Computed values

1. 4H-SiC (P63mc), Be on Si's site next to F on C's site, 4H polytype, charge 0, spin 1/2, on the hexagonal site of Si and the quasi-cubic site of C, about C1 symmetry, nucleus: Si with 4 C at 1.87 to 1.89 Å, 2.92 Å from the atom with the most spin: DD-PBE0 on HSE06 geometries (remark: this charge is never the stable one; the isotropic part lacks core polarization) Fermi-contact hyperfine coupling a for silicon-29 -42.6 MHz, A_dip(²⁹Si) (A∥ = A_iso + 2A_dip) -1.98 MHz